LAK on r²SCAN geometries predicts that molybdenum-doped Zn₂SnO₄ (P₄₁₂₂) with Mo substituting on 6.25% of Sn sites (7.7×10²⁰ cm⁻³) (neutral dopants arranged periodically, fixed undoped r2SCAN cell, without spin-orbit interaction) (remark: not checked against measurements) has a calculated band center of the majority-spin Mo d states within the gap relative to E_VBM of 1.65 eV, a calculated lower edge of the majority-spin in-gap Mo d band relative to the VBM of 1.56 eV, a calculated maximum energy of the majority-spin Mo d-derived gap states above the VBM of 1.74 eV, an occupation of the majority-spin Mo d level in the band gap of 100 % and a PDOS weight on Mo of the majority-spin Mo-d in-gap state of 72 %.